Task: estimate the r²SCAN+rVV10 result for (H3O)2SnCl6 (space group P321).
Answer: heat of formation -1.03 eV/atom

Q: What does DFT (r2SCAN) give for the barium praseodymium zinc sulfide BaPr₂Zn₄S₈ (space group P2/m, monoclinic)?
A: The heat of formation is -1.51 eV/atom.

Q: What does r²SCAN+rVV10 give for LuY3C4Cl4 (space group Cm)?
A: The heat of formation is -1.52 eV/atom.

Task: estimate the DFT (r2SCAN) result for Li5In2Al2 (space group P-3m1).
Answer: heat of formation -0.30 eV/atom

Q: What does r²SCAN+rVV10 give for LiOH (space group P4/nmm, tetragonal)?
A: The heat of formation is -1.66 eV/atom.
Experimentally, it has a formation enthalpy of -484.93 kJ/mol, or -1.6753 eV/atom (298.15 K).

Task: estimate the DFT (r2SCAN) result for the Sc-Ni-Pb-Sn compound Sc₂Ni₄PbSn (space group P4/mmm, tetragonal).
Answer: heat of formation -0.41 eV/atom

Q: What does DFT (r2SCAN) give for the chromium nickel hydride Cr₃NiH₄ (space group P4/mmm, tetragonal)?
A: The heat of formation is 0.03 eV/atom.

Task: estimate the DFT (r2SCAN) result for NaBa₂(BO₃)F₂ (space group P-42₁m, tetragonal).
Answer: heat of formation -3.14 eV/atom

Q: What does DFT (r2SCAN) give for Sr(SCN)₂ (space group C2/m, monoclinic)?
A: The heat of formation is -0.53 eV/atom.

Q: What does r²SCAN+rVV10 give for BS₄ (space group I4₁/amd, tetragonal)?
A: The heat of formation is -0.10 eV/atom.

Task: estimate the DFT (r2SCAN) result for the calcium zinc germanide CaZnGe (space group P-6m2, hexagonal).
Answer: heat of formation -0.60 eV/atom

Task: estimate the HSE06+D3 result for Cd₃IBr₅ (space group Cm, monoclinic).
Answer: heat of formation -0.93 eV/atom

Q: What does DFT (r2SCAN) give for the Ti-Nb-Sn compound Ti₂NbSn (space group Fm-3m, cubic)?
A: The heat of formation is -0.29 eV/atom.

Q: What does DFT (PBEsol) give for the lutetium hydride LuH (space group R-3m, rhombohedral)?
A: The heat of formation is -0.46 eV/atom.

Task: estimate the DFT (r2SCAN) result for Ca₂MnZnSb₂F₂ (space group R3m, rhombohedral).
Answer: heat of formation -1.86 eV/atom

Q: What does hybrid DFT (HSE06) give for BiAlTeO₆ (space group P6₃22, hexagonal)?
A: The heat of formation is -1.67 eV/atom.

Task: estimate the DFT (PBEsol) result for BaMg2Ag4Ge2 (space group P4/mmm).
Answer: heat of formation -0.32 eV/atom

Task: estimate the DFT (r2SCAN) result for the lithium palladium copper antimonide LiPdCuSb (space group F-43m, cubic).
Answer: heat of formation -0.39 eV/atom

Task: estimate the hybrid DFT (HSE06) result for the lutetium titanium niobium oxide LuTiNbO₆ (space group P3, trigonal).
Answer: heat of formation -3.20 eV/atom

Q: What does DFT (PBEsol) give for the potassium niobium oxide KNb₂O₅ (space group I4₁/amd, tetragonal)?
A: The heat of formation is -2.59 eV/atom.

Task: estimate the r²SCAN+rVV10 result for the scandium magnesium nitride Sc₃MgN (space group Pm-3m, cubic).
Answer: heat of formation -0.93 eV/atom

Q: What does DFT (r2SCAN) give for the ruthenium copper aluminum silicide RuCu₂AlSi (space group I4mm, tetragonal)?
A: The heat of formation is -0.39 eV/atom.

Q: What does optB86b-vdW give for the mercury platinum oxide HgPtO (space group R3m, rhombohedral)?
A: The heat of formation is 0.17 eV/atom.

Q: What does hybrid DFT (HSE06) give for the gallium aluminum oxide GaAlO₃ (space group R-3c, rhombohedral)?
A: The heat of formation is -2.30 eV/atom.